crystal & case & method & remark & result \\
\hline
amorphous ternary oxide containing indium and gallium in a mole ratio of 3 to 1 & O atom (bonded to 3 In and 1 Ga; 2.94 Å from the defect) at an O vacancy (charge +2; the missing O was bonded to 3 In and 1 Ga; nearest metals In at 2.1 Å, Ga at 2.4 Å, In at 2.5 Å, In at 2.7 Å and Ga at 3.3 Å) & LAK on r²SCAN geometries & such values missed their lab check; a learned potential made the glass & quadrupole coupling C_Q of ¹⁷O 1.81 MHz \\
amorphous ternary oxide containing indium and zinc in a mole ratio of 1 to 1 & O atom (bonded to 3 In and 1 Zn; 3.14 Å from the defect) at an O vacancy holding two H (charge +2; as one H on metal and a hydroxyl; the missing O was bonded to 2 In and 2 Zn; nearest metals Zn at 1.9 Å, In at 2.1 Å, Zn at 2.6 Å, In at 3.0 Å and In at 3.6 Å) & DFT-r2SCAN & such values missed their lab check; a learned potential made the glass & quadrupole coupling C_Q of ¹⁷O -1.43 MHz; field-gradient asymmetry η 0.60 \\
amorphous In-Ga oxide (In:Ga = 1:2) & O atom (bonded to 3 Ga at 1.84 to 1.92 Å), defect-free, quenched sample 5 & DFT-r2SCAN & such values missed their lab check; a learned potential made the glass & quadrupole coupling C_Q of ¹⁷O -3.54 MHz; field-gradient asymmetry η 0.68 \\
melt-quenched amorphous InGaZnO$_4$ (quench rate 270 K/ps) & O atom (bonded to 3 In and 1 Zn; to 4 In and 1 Zn without the defect; 3.03 Å from the defect) at an O vacancy with one H 3.5 Å away (charge -1; as H on metal; the missing O was bonded to 1 In and 3 Zn; the metals nearest to the vacant site are In at 1.6 Å, In at 1.8 Å, Zn at 2.0 Å, Zn at 3.6 Å and In at 3.9 Å) & LAK on r²SCAN geometries & such values missed their lab check; a learned potential made the glass; metals trap two of the electrons, and in HSE06 such forms are almost never as stable as charge +1; includes a lasting rearrangement of the glass & quadrupole coupling C_Q of ¹⁷O 3.68 MHz \\
amorphous 10:1:1 indium-gallium-zinc oxide & O atom (bonded to 3 In; 2.96 Å from the defect) at an O vacancy holding one H (charge +1; as H on metal; the missing O was bonded to 3 In and 1 Ga; nearest metals Ga at 1.9 Å, In at 2.3 Å, In at 2.5 Å, In at 2.8 Å and In at 3.5 Å) & HSE06 on r²SCAN geometries & such values missed their lab check; a learned potential made the glass & quadrupole coupling C_Q of ¹⁷O 4.26 MHz \\
amorphous In-Ga oxide (In:Ga = 1:5) & O atom (bonded to 2 In and 1 Ga; 3.04 Å from the defect) at an O vacancy (charge 0; the missing O was bonded to 3 Ga; nearest metals Ga at 1.4 Å, Ga at 1.8 Å, Ga at 2.2 Å, Ga at 3.4 Å and Ga at 3.4 Å) & LAK on r²SCAN geometries & such values missed their lab check; a learned potential made the glass & quadrupole coupling C_Q of ¹⁷O 4.15 MHz \\
amorphous ternary oxide containing indium and gallium in a mole ratio of 2 to 1 & O atom (bonded to 3 In and 1 Ga; 3.16 Å from the defect) at an O vacancy holding two H (charge +2; as one H on metal and a hydroxyl; the missing O was bonded to 2 In and 1 Ga; nearest metals Ga at 1.9 Å, In at 2.2 Å, In at 2.2 Å, In at 3.4 Å and In at 3.7 Å) & DFT-r2SCAN & such values missed their lab check; a learned potential made the glass; the sign means little, as η is near 1 & quadrupole coupling C_Q of ¹⁷O 2.09 MHz; field-gradient asymmetry η 0.98 \\
amorphous ternary oxide containing indium and zinc in a mole ratio of 5 to 1 & O atom (bonded to 3 In and 1 Zn at 2.10 to 2.18 Å), defect-free, melt-quenched sample 7 & HSE06 on r²SCAN geometries & such values missed their lab check; a learned potential made the glass & quadrupole coupling C_Q of ¹⁷O -2.55 MHz \\
amorphous ternary oxide containing indium and zinc in a mole ratio of 1 to 2 & O atom (bonded to 1 In and 3 Zn; 3.34 Å from the defect) at an O vacancy (charge 0; the missing O was bonded to 1 In and 3 Zn; nearest metals Zn at 1.5 Å, Zn at 1.7 Å, Zn at 1.8 Å, In at 2.8 Å and In at 2.9 Å) & LAK on r²SCAN geometries & such values missed their lab check; a learned potential made the glass & quadrupole coupling C_Q of ¹⁷O -2.02 MHz \\
amorphous 1:4:1 indium-gallium-zinc oxide & O atom (bonded to 2 Ga at 1.76 to 1.81 Å), defect-free, melt-quenched sample 7 & HSE06 on r²SCAN geometries & such values missed their lab check; a learned potential made the glass & quadrupole coupling C_Q of ¹⁷O 4.75 MHz \\
amorphous Ga-Zn oxide (Ga:Zn = 5:1) & O atom (bonded to 2 Ga and 1 Zn at 1.82 to 2.03 Å), defect-free, quenched sample 4 & DFT-r2SCAN & such values missed their lab check; a learned potential made the glass & quadrupole coupling C_Q of ¹⁷O 4.17 MHz; field-gradient asymmetry η 0.76 \\
amorphous In-Ga-Zn oxide (In:Ga:Zn = 2:3:1) & O atom (bonded to 2 In, 1 Ga and 1 Zn; 3.40 Å from the defect) at an O vacancy (charge 0; the missing O was bonded to 2 In and 2 Ga; nearest metals Ga at 1.6 Å, In at 1.8 Å, In at 2.5 Å, Ga at 2.8 Å and Zn at 2.9 Å) & HSE06 on r²SCAN geometries & such values missed their lab check; a learned potential made the glass & quadrupole coupling C_Q of ¹⁷O 2.04 MHz \\
amorphous In-Ga-Zn oxide (In:Ga:Zn = 2:1:2) & O atom (bonded to 2 In and 1 Ga; 3.16 Å from the defect) at an O vacancy (charge +2; the missing O was bonded to 1 In, 1 Ga and 1 Zn; nearest metals Ga at 1.9 Å, Zn at 2.0 Å, In at 2.6 Å, Ga at 3.3 Å and Ga at 3.3 Å) & DFT-r2SCAN & such values missed their lab check; a learned potential made the glass; includes a lasting rearrangement of the glass & quadrupole coupling C_Q of ¹⁷O 5.09 MHz; field-gradient asymmetry η 0.51 \\
amorphous ternary oxide containing indium and zinc in a mole ratio of 1 to 5 & O atom (bonded to 4 Zn; 2.65 Å from the defect) at an O vacancy (charge 0; the missing O was bonded to 1 In and 3 Zn; nearest metals Zn at 1.3 Å, Zn at 1.5 Å, Zn at 2.1 Å, In at 2.6 Å and In at 3.4 Å) & LAK on r²SCAN geometries & such values missed their lab check; a learned potential made the glass; includes a lasting rearrangement of the glass & quadrupole coupling C_Q of ¹⁷O -2.03 MHz \\
amorphous 2:1:3 indium-gallium-zinc oxide & O atom (bonded to 1 In, 1 Ga and 2 Zn; 3.63 Å from the defect) at an O vacancy (charge 0; the missing O was bonded to 1 In and 3 Zn; nearest metals In at 1.4 Å, Zn at 1.9 Å, Zn at 2.0 Å, Zn at 2.2 Å and Zn at 3.2 Å) & LAK on r²SCAN geometries & such values missed their lab check; a learned potential made the glass & quadrupole coupling C_Q of ¹⁷O -2.12 MHz \\
amorphous 2:1:1 indium-gallium-zinc oxide & O atom (bonded to 1 In, 1 Ga and 2 Zn; 2.83 Å from the defect) at an O vacancy holding one H (charge +1; as H on metal; the missing O was bonded to 3 In and 1 Zn; nearest metals In at 2.0 Å, Zn at 2.0 Å, In at 2.3 Å, In at 2.4 Å and Ga at 3.2 Å) & HSE06 on r²SCAN geometries & such values missed their lab check; a learned potential made the glass & quadrupole coupling C_Q of ¹⁷O 4.17 MHz \\
amorphous ternary oxide containing gallium and zinc in a mole ratio of 2 to 1 & O atom (bonded to 3 Ga; to 3 Ga and 1 Zn without the defect; 3.05 Å from the defect) at an O vacancy holding one H (charge -1; as H on metal; the missing O was bonded to 2 Ga and 1 Zn; nearest metals Ga at 1.7 Å, Zn at 2.0 Å, Ga at 2.5 Å, Zn at 3.0 Å and Ga at 3.1 Å) & DFT-r2SCAN & such values missed their lab check; a learned potential made the glass; metals trap two of the electrons & quadrupole coupling C_Q of ¹⁷O 4.69 MHz; field-gradient asymmetry η 0.87 \\
amorphous 3:2:1 indium-gallium-zinc oxide & O atom (bonded to 1 Ga and 3 Zn; 2.71 Å from the defect) at an O vacancy holding one H (charge +1; as H on metal; the missing O was bonded to 1 In, 1 Ga and 2 Zn; nearest metals In at 2.0 Å, Zn at 2.1 Å, Zn at 2.3 Å, Ga at 2.5 Å and In at 3.6 Å) & LAK on r²SCAN geometries & such values missed their lab check; a learned potential made the glass; includes a lasting rearrangement of the glass & quadrupole coupling C_Q of ¹⁷O -2.32 MHz \\
amorphous ternary oxide containing indium and zinc in a mole ratio of 2 to 1 & O atom (neighbours In at 2.06 Å (which has 5 O), In at 2.12 Å (5 O), In at 2.20 Å (6 O); 2.85 Å from the defect) at interstitial H (charge -1; as H on metal; nearest metals In at 2.0 Å, In at 2.1 Å, In at 2.8 Å, In at 3.0 Å and Zn at 3.0 Å) & LAK on r²SCAN geometries & such values missed their lab check; a learned potential made the glass; usually not the lowest form at this charge; includes a lasting rearrangement of the glass & quadrupole coupling C_Q of ¹⁷O 4.25 MHz; field-gradient asymmetry η 0.26 \\
am-Ga$_2$O$_3$ & O atom (bonded to 3 Ga; 2.56 Å from the defect) (the lower in coupling of 2 such) at an O vacancy holding one H (charge +1; as H on metal; the missing O was bonded to 3 Ga; nearest metals Ga at 1.7 Å, Ga at 2.1 Å, Ga at 2.3 Å, Ga at 3.3 Å and Ga at 3.3 Å) & LAK on r²SCAN geometries & such values missed their lab check; a learned potential made the glass & quadrupole coupling C_Q of ¹⁷O 4.90 MHz \\
amorphous 4:1:1 indium-gallium-zinc oxide & O atom (bonded to 3 In and 1 Ga; 2.53 Å from the defect) at an O vacancy holding one H (charge +1; as H on metal; the missing O was bonded to 2 In, 1 Ga and 1 Zn; nearest metals Ga at 1.6 Å, Zn at 2.1 Å, In at 2.4 Å, In at 2.5 Å and Ga at 3.2 Å) & HSE06 on r²SCAN geometries & such values missed their lab check; a learned potential made the glass & quadrupole coupling C_Q of ¹⁷O 2.11 MHz \\
amorphous 4:2:3 indium-gallium-zinc oxide & O atom (bonded to 2 Ga and 1 Zn; 3.30 Å from the defect) at an O vacancy holding one H (charge -1; as H on metal; the missing O was bonded to 1 In, 1 Ga and 1 Zn; nearest metals Ga at 1.8 Å, Zn at 2.5 Å, In at 2.6 Å, Zn at 3.0 Å and In at 3.5 Å) & HSE06 on r²SCAN geometries & such values missed their lab check; a learned potential made the glass; it may ionize in a larger cell; metals trap two of the electrons, and in HSE06 such forms are almost never as stable as charge +1 & quadrupole coupling C_Q of ¹⁷O 4.69 MHz \\
amorphous 3:1:1 indium-gallium-zinc oxide & O atom (of a hydroxyl; neighbours Ga at 1.88 Å (which has 4 O), Ga at 2.02 Å (5 O); H at 0.975 Å; 0.97 Å from the defect) at interstitial H (charge -1; as a hydroxyl; nearest metals Ga at 2.4 Å, Ga at 2.4 Å, In at 3.0 Å, In at 3.0 Å and Zn at 3.3 Å) & DFT-r2SCAN & such values missed their lab check; a learned potential made the glass; metals trap two of the electrons, and in HSE06 such forms are almost never as stable as charge +1; includes a lasting rearrangement of the glass; the sign means little, as η is near 1 & quadrupole coupling C_Q of ¹⁷O 6.68 MHz; field-gradient asymmetry η 0.84 \\
amorphous ternary oxide containing indium and gallium in a mole ratio of 1 to 1 & O atom (bonded to 2 In and 2 Ga; 3.58 Å from the defect) at an O vacancy (charge +2; the missing O was bonded to 2 In and 1 Ga; nearest metals In at 1.9 Å, In at 2.3 Å, Ga at 2.6 Å, Ga at 3.1 Å and In at 3.2 Å) & DFT-r2SCAN & such values missed their lab check; a learned potential made the glass & quadrupole coupling C_Q of ¹⁷O 2.62 MHz; field-gradient asymmetry η 0.79 \\